Calculated properties

We ran DFT (r2SCAN) on the (100) face of Mg-Au-Zn compound MgAuZn2 [#139] (d_slab = 8.1 Å) (remark: doubtful) and found that its average DOS within approximately ±0.2 eV of the Fermi level is 0.316 states/eV per atom. When the (110) face of Ru-Co-Cu-Al compound Ru2CoCuAl2 [#123] (d_slab = 6.1 Å) is calculated with DFT (r2SCAN) (remark: doubtful), the average DOS within approximately ±0.2 eV of the Fermi level is 0.714 states/eV per atom. When the (101) face of Mg-Mn-Rh compound MgMn2Rh3 [#123] (d_slab = 11.4 Å) is calculated with r2SCAN+rVV10, the average DOS within approximately ±0.2 eV of the Fermi level is 0.836 states/eV per atom, the spin polarization near EF is 49.33 % and the maximum atom-resolved spin moment is 4.225 Bohr magnetons. When the (110) surface of MnRhPtAl [F-43m] (8.6 Å film) is calculated with DFT (r2SCAN), the average DOS within approximately ±0.2 eV of the Fermi level is 0.462 states/eV per atom, the spin polarization near EF is -4.51 % and the maximum atom-resolved spin moment is 4.189 Bohr magnetons. We ran DFT (r2SCAN) on the (100) surface of HfSnSe2Te2 [C2/m] (12.5 Å film) and found that its average DOS within approximately ±0.2 eV of the Fermi level is 0.304 states/eV per atom. We ran r2SCAN+rVV10 on the (010) surface of MgY3Pd2CuAl2 [Amm2] (12.3 Å film) and found that its average DOS within approximately ±0.2 eV of the Fermi level is 0.606 states/eV per atom. When the (100) face of RuB (ruthenium monoboride) [#71] (d_slab = 4.3 Å) is calculated with hybrid DFT (HSE06), the average DOS within approximately ±0.2 eV of the Fermi level is 0.260 states/eV per atom. We ran DFT (LDA) on the (110) surface of VTc [Pm-3m] (10.6 Å film) and found that its average DOS within approximately ±0.2 eV of the Fermi level is 0.785 states/eV per atom. When Li2HgHF6 [#12] is calculated with hybrid DFT (HSE06), the average DOS within approximately ±0.2 eV of the Fermi level is 0.267 states/eV per atom. We ran HSE12s on a (0001) film of Sc6Sn2O (about 10 Å thick (on the ordered crystal's own axes)) and found that its average DOS within approximately ±0.2 eV of the Fermi level is 0.863 states/eV per atom. When the (001) face of hafnium chromium nitride Hf2CrN3 [#71] (d_slab = 18.4 Å) is calculated with DFT-PBEsol, the average DOS within approximately ±0.2 eV of the Fermi level is 0.317 states/eV per atom, the spin polarization near EF is -2.96 % and the maximum atom-resolved spin moment is 2.276 Bohr magnetons. We ran hybrid DFT (HSE06) on the (001) face of zirconium chromium boride ZrCrB [#129] (d_slab = 20.1 Å) and found that its average DOS within approximately ±0.2 eV of the Fermi level is 0.436 states/eV per atom. We ran HSE12s on a (10-10) film of Sc2Co3Al (about 9 Å thick (on the ordered crystal's own axes)) and found that its average DOS within approximately ±0.2 eV of the Fermi level is 0.383 states/eV per atom, its spin polarization near EF is 10.09 % and its maximum atom-resolved spin moment is 2.012 Bohr magnetons. When the (100) face of Mg-Hf-In compound MgHf2In3 [#65] (d_slab = 4.2 Å) is calculated with r2SCAN+SOC, the average DOS within approximately ±0.2 eV of the Fermi level is 0.901 states/eV per atom. When the (10-10) face of Co-Ni-Cu compound Co2Ni2Cu [#164] (d_slab = 4.3 Å) is calculated with DFT (r2SCAN), the average DOS within approximately ±0.2 eV of the Fermi level is 0.978 states/eV per atom, the spin polarization near EF is -62.26 % and the maximum atom-resolved spin moment is 2.031 Bohr magnetons. When the (10-11) surface of Pt3Al2 [P63/mmc] (8.8 Å film) is calculated with DFT (r2SCAN), the average DOS within approximately ±0.2 eV of the Fermi level is 0.316 states/eV per atom. We ran DFT-PBEsol on the (100) face of zirconium tantalum carbide Zr4TaC4 [#87] (d_slab = 14.5 Å) and found that its average DOS within approximately ±0.2 eV of the Fermi level is 0.486 states/eV per atom. When the (001) face of Nb-Pt compound NbPt8 [#139] (d_slab = 7.8 Å) is calculated with hybrid DFT (HSE06), the average DOS within approximately ±0.2 eV of the Fermi level is 0.793 states/eV per atom. When the (100) face of Ag-Al compound Ag2Al [#129] (d_slab = 7.1 Å) is calculated with DFT-PBEsol (remark: doubtful), the average DOS within approximately ±0.2 eV of the Fermi level is 0.452 states/eV per atom. We ran DFT-PBEsol on the (001) face of Pt-Ni compound Pt5Ni4 [#12] (d_slab = 7.6 Å) and found that its average DOS within approximately ±0.2 eV of the Fermi level is 1.707 states/eV per atom, its spin polarization near EF is -37.81 % and its maximum atom-resolved spin moment is 0.685 Bohr magnetons. We ran hybrid DFT (HSE06) on the Cu-Zn compound Cu2Zn3 [#43] and found that its average DOS within approximately ±0.2 eV of the Fermi level is 0.181 states/eV per atom. When the (100) face of Ti-Ta compound TiTa5 [#11] (d_slab = 10.7 Å) is calculated with HISS, the average DOS within approximately ±0.2 eV of the Fermi level is 0.972 states/eV per atom. We ran DFT-PBEsol on the (100) face of Hf-Zn compound Hf2Zn [#139] (d_slab = 8.0 Å) and found that its average DOS within approximately ±0.2 eV of the Fermi level is 1.114 states/eV per atom. When the (100) face of magnesium vanadium germanide MgVGe [#129] (d_slab = 5.7 Å) is calculated with DFT-PBEsol, the average DOS within approximately ±0.2 eV of the Fermi level is 0.843 states/eV per atom, the spin polarization near EF is 8.66 % and the maximum atom-resolved spin moment is 0.779 Bohr magnetons.